{"compound": "Li2MgMnF6", "space_group": "R3, no. 146", "system": "lead on the lithium site (site 1 of 2), 1 of 8 replaced", "method": "r2SCAN+rVV10", "net magnetic moment of the simulation cell (spin only) [Bohr magnetons]": 19, "maximum site-projected spin moment [Bohr magnetons]": 4.396}
{"compound": "zinc-blende HgTe", "system": "cobalt on the mercury site, 1 of 16 replaced", "method": "r2SCAN+rVV10", "net magnetic moment of the simulation cell (spin only) [Bohr magnetons]": 2.926, "maximum site-projected spin moment [Bohr magnetons]": 2.302}
{"compound": "TiSi2-type RuAl2", "system": "manganese on the ruthenium site, 12.5% Mn substitution", "method": "GGA-PBEsol", "net magnetic moment of the simulation cell (spin only) [Bohr magnetons]": 0.926, "maximum site-projected spin moment [Bohr magnetons]": 1.102}
{"compound": "AgGaSe2", "space_group": "P-4m2, no. 115", "system": "neutral antisite silver on the selenium sublattice, simulation box of 32 atoms", "method": "LDA", "remark": "doubtful", "net magnetic moment of the simulation cell (spin only) [Bohr magnetons]": 0.001, "maximum site-projected spin moment [Bohr magnetons]": 0.000}
{"compound": "B4PAsSb2", "space_group": "Pmm2", "system": "neutral P interstitial, 64-atom cell", "method": "GGA-PBEsol", "remark": "doubtful", "net magnetic moment of the simulation cell (spin only) [Bohr magnetons]": 0.250, "maximum site-projected spin moment [Bohr magnetons]": 0.021}
{"compound": "fergusonite LuNbO4", "space_group": "C2/c", "system": "Fe substituting for Nb, 1 in 4", "method": "LDA+U", "net magnetic moment of the simulation cell (spin only) [Bohr magnetons]": 3.001, "maximum site-projected spin moment [Bohr magnetons]": 2.617}
{"compound": "AuI", "space_group": "Fddd, no. 70", "system": "nickel on the gold site, 1 of 16 replaced", "method": "r2SCAN+rVV10", "net magnetic moment of the simulation cell (spin only) [Bohr magnetons]": 1, "maximum site-projected spin moment [Bohr magnetons]": 0.930}
{"compound": "PbZnS2", "space_group": "P3m1, no. 156", "system": "neutral lead monovacancy (4-fold site), simulation box of 32 atoms", "method": "rVV10", "remark": "doubtful", "net magnetic moment of the simulation cell (spin only) [Bohr magnetons]": 0.444, "maximum site-projected spin moment [Bohr magnetons]": 0.131}
{"compound": "Cu3AsS4", "space_group": "I-42m, no. 121", "system": "manganese on the arsenic site, 1 of 5 replaced", "method": "HSE", "net magnetic moment of the simulation cell (spin only) [Bohr magnetons]": 2.096, "maximum site-projected spin moment [Bohr magnetons]": 3.862}
{"compound": "Ta2VO6", "space_group": "P42/mnm, no. 136", "system": "tellurium on the tantalum site, 1 of 8 replaced", "method": "LDA", "remark": "not the ground state", "net magnetic moment of the simulation cell (spin only) [Bohr magnetons]": 11, "maximum site-projected spin moment [Bohr magnetons]": 2.126}
{"compound": "Ga3Al3AsSb5", "space_group": "P3m1, no. 156", "system": "neutral antisite gallium on the antimony sublattice (site 1 of 5), simulation box of 36 atoms", "method": "r2SCANh", "remark": "doubtful", "net magnetic moment of the simulation cell (spin only) [Bohr magnetons]": 0.500, "maximum site-projected spin moment [Bohr magnetons]": 0.063}
{"compound": "RbIn5S8", "space_group": "C2/m, no. 12", "system": "arsenic on the sulfur site (site 2 of 4), 12.5% As substitution", "method": "r2SCAN+rVV10", "remark": "doubtful: the moment doesn't fit the electron count, so bands are partly filled on this k-mesh", "net magnetic moment of the simulation cell (spin only) [Bohr magnetons]": 0.714, "maximum site-projected spin moment [Bohr magnetons]": 0.301}
{"compound": "InGaO3 II", "system": "rhenium on the indium site, 1 of 8 replaced", "method": "GGA-PBEsol", "remark": "doubtful: the moment doesn't fit the electron count, so bands are partly filled on this k-mesh", "net magnetic moment of the simulation cell (spin only) [Bohr magnetons]": 2.769, "maximum site-projected spin moment [Bohr magnetons]": 1.565}
{"compound": "K4Hf5O12", "space_group": "P-3m1", "system": "neutral K vacancy (site 2 of 2), 42-atom cell", "method": "r²SCAN", "remark": "doubtful: the moment doesn't fit the electron count, so bands are partly filled on this k-mesh", "net magnetic moment of the simulation cell (spin only) [Bohr magnetons]": 0.876, "maximum site-projected spin moment [Bohr magnetons]": 0.235}
{"compound": "KP2BiS6", "space_group": "P21, no. 4", "system": "bromine on the sulfur site (site 2 of 6), 1 of 24 replaced", "method": "GGA-PBEsol", "remark": "doubtful: it relaxed to a cell whose proportions differ from the given one's by over 8%", "net magnetic moment of the simulation cell (spin only) [Bohr magnetons]": 1, "maximum site-projected spin moment [Bohr magnetons]": 0.186}
{"compound": "BeH2O2", "space_group": "P212121", "system": "P substituting for O (site 2 of 2), 1 in 16", "method": "AM05", "net magnetic moment of the simulation cell (spin only) [Bohr magnetons]": 1}
{"compound": "Mo4SSe2Te5", "space_group": "P3m1", "system": "neutral F interstitial, 36-atom cell", "method": "r2SCAN+rVV10", "remark": "doubtful", "net magnetic moment of the simulation cell (spin only) [Bohr magnetons]": 0.387, "maximum site-projected spin moment [Bohr magnetons]": 0.100}
{"compound": "rutile TiO2", "space_group": "P42/mnm", "system": "Cr substituting for Ti, 1 in 8", "method": "r²SCAN", "net magnetic moment of the simulation cell (spin only) [Bohr magnetons]": 2, "maximum site-projected spin moment [Bohr magnetons]": 1.708}
{"compound": "Na2Li2ZrO4", "space_group": "C2/m, no. 12", "system": "neutral lithium monovacancy, simulation box of 27 atoms", "method": "vdW-DF-cx", "net magnetic moment of the simulation cell (spin only) [Bohr magnetons]": 1, "maximum site-projected spin moment [Bohr magnetons]": 0.186}
{"compound": "GeAs2Te4", "space_group": "R-3m", "system": "Ti substituting for Ge, 1 in 4", "method": "LDA", "net magnetic moment of the simulation cell (spin only) [Bohr magnetons]": 0.005, "maximum site-projected spin moment [Bohr magnetons]": 0.005}
{"compound": "NaLuPd6O8", "space_group": "Pm-3, no. 200", "system": "neutral antisite sodium on the palladium sublattice, simulation box of 32 atoms", "method": "r²SCAN", "remark": "doubtful: the moment doesn't fit the electron count, so bands are partly filled on this k-mesh", "net magnetic moment of the simulation cell (spin only) [Bohr magnetons]": 0.565, "maximum site-projected spin moment [Bohr magnetons]": 0.062}
{"compound": "Na2Mn3Cl8", "space_group": "R-3m, no. 166", "system": "iodine on the chlorine site (3-fold site), 1 of 16 replaced", "method": "TASK", "net magnetic moment of the simulation cell (spin only) [Bohr magnetons]": 30, "maximum site-projected spin moment [Bohr magnetons]": 4.639}
{"compound": "AgFeZr2F11", "space_group": "C2/m, no. 12", "system": "yttrium on the zirconium site, 1 of 4 replaced", "method": "r²SCAN", "net magnetic moment of the simulation cell (spin only) [Bohr magnetons]": 9, "maximum site-projected spin moment [Bohr magnetons]": 3.953}
{"compound": "GaS", "space_group": "R-3m, no. 166", "system": "titanium on the gallium site, 25% Ti substitution", "method": "HSE06+D3(BJ)", "remark": "doubtful", "net magnetic moment of the simulation cell (spin only) [Bohr magnetons]": 0.125, "maximum site-projected spin moment [Bohr magnetons]": 0.063}
{"compound": "CdZn5O6", "space_group": "Pm", "system": "Mn substituting for Zn (site 4 of 5), 1 in 10", "method": "LDA", "net magnetic moment of the simulation cell (spin only) [Bohr magnetons]": 4.906, "maximum site-projected spin moment [Bohr magnetons]": 4.503}
{"compound": "chalcopyrite AgGaS2", "system": "scandium on the silver site, 1 of 16 replaced", "method": "LDA", "remark": "doubtful: the moment doesn't fit the electron count, so bands are partly filled on this k-mesh", "net magnetic moment of the simulation cell (spin only) [Bohr magnetons]": 1.738, "maximum site-projected spin moment [Bohr magnetons]": 0.854}
{"compound": "MgZnO2", "space_group": "Cmmm", "system": "neutral Zn vacancy (site 2 of 2), 24-atom cell", "method": "LDA", "remark": "doubtful: the moment doesn't fit the electron count, so bands are partly filled on this k-mesh", "net magnetic moment of the simulation cell (spin only) [Bohr magnetons]": 1.087, "maximum site-projected spin moment [Bohr magnetons]": 0.111}
{"compound": "BaCu2O2", "space_group": "I41/amd", "system": "Br substituting for O, 1 in 12", "method": "r2SCAN+D4", "remark": "doubtful: the moment doesn't fit the electron count, so bands are partly filled on this k-mesh", "net magnetic moment of the simulation cell (spin only) [Bohr magnetons]": 0.750, "maximum site-projected spin moment [Bohr magnetons]": 0.131}
{"compound": "NaIn2GaI4", "space_group": "P2/m, no. 10", "system": "neutral antisite iodine on the sodium sublattice, simulation box of 32 atoms", "method": "GGA-PBEsol", "remark": "doubtful", "net magnetic moment of the simulation cell (spin only) [Bohr magnetons]": 0.495, "maximum site-projected spin moment [Bohr magnetons]": 0.118}
{"compound": "Zr2I5Cl", "space_group": "Amm2, no. 38", "system": "tellurium on the iodine site (site 2 of 3), 5% Te substitution", "method": "rVV10", "remark": "doubtful: the moment doesn't fit the electron count, so bands are partly filled on this k-mesh", "net magnetic moment of the simulation cell (spin only) [Bohr magnetons]": 0.653, "maximum site-projected spin moment [Bohr magnetons]": 0.091}
{"compound": "Ge2ZrF8", "space_group": "C2/m", "system": "O substituting for F (site 3 of 3), 1 in 32", "method": "r2SCAN+rVV10", "net magnetic moment of the simulation cell (spin only) [Bohr magnetons]": 1}
{"compound": "SrPdF6", "space_group": "R-3", "system": "neutral Pd vacancy, 32-atom cell", "method": "r²SCAN", "net magnetic moment of the simulation cell (spin only) [Bohr magnetons]": 4, "maximum site-projected spin moment [Bohr magnetons]": 0.656}